* Ga$_4$Au$_2$Mg$_3$ [#12]: r²SCAN bulk elastic modulus 72 GPa
* GaLa$_3$Si [#11]: r²SCAN bulk elastic modulus 36 GPa
* Mg4Pt2Cu [R-3m]: r²SCAN bulk elastic modulus 90 GPa
* PtAg5 [Cm]: r²SCAN bulk elastic modulus 124 GPa
* iridium(IV) sulfide [#12]: r²SCAN bulk elastic modulus 120 GPa
* HfScCa$_2$Sb$_4$ [#10]: r²SCAN+rVV10 bulk elastic modulus 58 GPa
* Au$_3$Tm$_3$Sb$_4$ [#220]: r²SCAN bulk elastic modulus 90 GPa
* alpha-NaFeO2-type CeKS$_2$: r²SCAN+rVV10 bulk elastic modulus 43 GPa
* BaCu2GeSe4 [P3121]: r²SCAN+rVV10 bulk elastic modulus 54 GPa
* Ag$_4$TiSc [#123]: r²SCAN bulk elastic modulus 109 GPa
* Ti6PdN [P-1]: r²SCAN bulk elastic modulus 138 GPa
* Ga$_2$Pd$_5$Zr [#139]: r²SCAN bulk elastic modulus 175 GPa
* Sn$_2$CuNi$_9$ [#123]: r²SCAN bulk elastic modulus 190 GPa
* RuMnCaAs$_2$ [#119]: r²SCAN bulk elastic modulus 73 GPa
* SnSeS [#31]: r²SCAN+rVV10 bulk elastic modulus 33 GPa
* AlZnIr$_2$Fe$_2$Ti$_2$ [#115]: r²SCAN bulk elastic modulus 191 GPa